Task: estimate the ωB97M-V//ωB97X-D3(BJ) result for the gas-phase ion-pair formation e⁻ + Sc(OEt)3 → Sc(OEt)2⁺ + OEt⁻ + e⁻ (remark: not checked against measurements).
Answer: 0 K thermochemical threshold energy 8.86 eV

Q: What does PBE0-D3(BJ)//ωB97X-D3(BJ) give for the gas-phase ion-pair formation e⁻ + SiI(NMe2)2 → SiI(NMe2)⁻ + NMe2⁺ (rearranged) + e⁻ (remark: not checked against measurements)?
A: The 0 K thermochemical threshold energy is 7.17 eV.

Task: estimate the PBE0-D3(BJ)//ωB97X-D3(BJ) result for the gas-phase dissociative ionization e⁻ + InCl2(hfac) → InCl(hfac) + Cl⁺ + 2 e⁻ (hfac: hexafluoroacetylacetonato) (remark: not checked against measurements).
Answer: 0 K thermochemical threshold energy 16.77 eV

Task: estimate the ωB97M-V//ωB97X-D3(BJ) result for the gas-phase dissociative ionization e⁻ + TaCl2(NMe2) → TaCl2 + NMe2⁺ (rearranged) + 2 e⁻ (remark: not checked against measurements; a ground state's spin is unsure; spin-contaminated).
Answer: 0 K thermochemical threshold energy 9.86 eV

Q: What does r2SCAN-D4//ωB97X-D3(BJ) give for the gas-phase dissociative electron attachment e⁻ + Sc(OH)(OEt)2 → Sc(OEt)2⁻ + OH (remark: not checked against measurements)?
A: The 0 K thermochemical threshold energy is 4.76 eV.

Q: What does B2GP-PLYP-D3(BJ)//ωB97X-D3(BJ) give for dissociative electron ionisation of isolated Cr(CO)5(N2) (products: Cr(CO)4(N2), CO⁺, 2 e⁻) (remark: this method's mean absolute error is over its lab check's limit)?
A: The 0 K thermochemical threshold energy is 15.91 eV.

Task: estimate the B2GP-PLYP-D3(BJ)//ωB97X-D3(BJ) result for the gas-phase dissociative ionization e⁻ + BMe2(Me-amd) → BMe2 + Me-amd⁺ (rearranged) + 2 e⁻ (Me-amd: N,N'-dimethylacetamidinato) (remark: not checked against measurements).
Answer: 0 K thermochemical threshold energy 13.27 eV

Task: estimate the PBE0-D3(BJ)//ωB97X-D3(BJ) result for dissociative electron attachment to gas-phase Mn(NH2)(CO)3 producing Mn(CO)3⁻ and NH2 (remark: not checked against measurements; the double hybrid and the other functionals disagree; a ground state's spin is unsure).
Answer: 0 K thermochemical threshold energy 1.69 eV

Task: estimate the ωB97M-V//ωB97X-D3(BJ) result for the gas-phase ion-pair formation e⁻ + Te(tBu)Cl → TeCl⁻ + tBu⁺ + e⁻ (remark: not checked against measurements).
Answer: 0 K thermochemical threshold energy 6.36 eV

Q: What does CCSD(T)//ωB97X-D3(BJ) give for the gas-phase dissociative ionization e⁻ + SiMe2F(NHSiMe3) → SiMeF(NHSiMe3) + CH3⁺ + 2 e⁻ (remark: not checked against measurements)?
A: The 0 K thermochemical threshold energy is 13.89 eV.

Task: estimate the CCSD(T)//ωB97X-D3(BJ) result for the gas-phase ion-pair formation e⁻ + RhCp(C2H4) → RhCp⁻ + C2H4⁺ + e⁻ (remark: not checked against measurements; some of this molecule's thresholds have a large triples correction).
Answer: 0 K thermochemical threshold energy 11.72 eV

Task: estimate the PBE0-D3(BJ)//ωB97X-D3(BJ) result for the gas-phase dissociative ionization e⁻ + Cu(MeCp)2 → Cu(MeCp) + MeCp⁺ + 2 e⁻ (remark: not checked against measurements; a ground state's spin is unsure).
Answer: 0 K thermochemical threshold energy 10.11 eV

Task: estimate the B2GP-PLYP-D3(BJ)//ωB97X-D3(BJ) result for the gas-phase dissociative ionization e⁻ + Sc(NHMe)3 → Sc(NHMe)2⁺ + NHMe + 2 e⁻ (remark: not checked against measurements).
Answer: 0 K thermochemical threshold energy 9.53 eV

Task: estimate the B2GP-PLYP-D3(BJ)//ωB97X-D3(BJ) result for the gas-phase dissociative electron attachment e⁻ + P(OH)(OiPr)2 → P(OiPr)2⁻ + OH (remark: not checked against measurements).
Answer: 0 K thermochemical threshold energy 3.86 eV

Task: estimate the PBE0-D3(BJ)//ωB97X-D3(BJ) result for the gas-phase dissociative electron attachment e⁻ + LaH(NEtMe)2 → La(NEtMe)2 + H⁻ (remark: not checked against measurements).
Answer: 0 K thermochemical threshold energy 2.23 eV

Q: What does r2SCAN-D4//ωB97X-D3(BJ) give for the gas-phase dissociative electron attachment e⁻ + Zr(NMe2)3(OSiH3) → Zr(NMe2)2(OSiH3)⁻ + NMe2 (remark: not checked against measurements)?
A: The 0 K thermochemical threshold energy is 3.29 eV.